Calculated properties

With LDA, we obtain for the neutral O interstitial in Ca1 Cl6 Cs1 Sb1 (P312, no. 149) (supercell size: 27 atoms) a calculated widest gap near the Fermi level of 2.626 eV and a calculated gap between filled and empty levels of 2.626 eV.

Calculations on a Nb dopant on a Hf site (next to 3 S and 3 Se) in ordered HfSSe<sub>0.25</sub>Te<sub>0.75</sub> (P3m1, no. 156) (site fraction 1/12) with MS1 (remark: doubtful: it includes the strain energy of another functional's geometry) yield a substitution energy of 2.4 eV.

Calculations on Hf substituting for Ca in CaV2O5 (P21/m) (1 in 4) with PBEsol (remark: doubtful: it relaxed to a cell whose proportions differ from the given one's by over 8%) yield a net spin moment of the cell of 0.213 μB and a largest spin moment on one atom of 1.059 μB.

Calculations on the (10-11) face of Ta<sub>7</sub>Ir<sub>6</sub> intermetallic (R-3m, no. 166) (8.9 Å thick film) with r2SCAN yield a work function of 4.5 eV.

Calculations on Pt2CoNi3Cu6 (Cm) with PBEsol yield a formation energy of 0.0 eV/atom.

Calculations on 3R-copper indium oxide with r2SCAN yield a lattice constant a of 3.307 Å and a lattice constant c of 17.32 Å. When CuInO2 (R-3m) is measured, a = 3.292, c = 17.388 Å (delafossite).

With MACE-MPA-0 (machine-learned potential), we obtain for LaIrAuGa<sub>2</sub> intermetallic (P4/nmm, no. 129) a shear modulus (Hill average) of 14.93 GPa, a Young's modulus (Hill average) of 42.50 GPa, an elastic constant C11 of 127.0 GPa, an elastic constant C12 of 52.59 GPa, an elastic constant C13 of 96.61 GPa and an elastic constant C33 of 125.6 GPa.

With r2SCAN, we obtain for the (100) face of Ag2 As1 Sb1 Sr1 (P4/nmm, no. 129) (4.6 Å thick film) a calculated band gap of 0.0 eV.